1. GaLaPtSi (Cmcm): r2SCAN resistivity times mean free path along worst axis 47.0 ×10⁻¹⁶ Ω m²
2. HKSe (R3m): r²SCAN+rVV10 electron mass (in the ab plane) 0.34 m_e, electron mass (along c) 0.37 m_e